Computed values

| crystal | symmetry | case | method | remark | total spin moment per cell [μ_B] | highest spin magnetic moment among all atomic sites [μ_B] |
|---|---|---|---|---|---|---|
| Hf3PtSe8 | C2/m, no. 12 | neutral Se monovacancy (site 3 of 4), 36-atom cell | SOGGA | doubtful | 0.194 | 0.049 |
| Ba2LaRuO6 | P-1 | Br substituting for Ru, 1 in 4 | r2SCAN meta-GGA | not the ground state | 9 | 1.819 |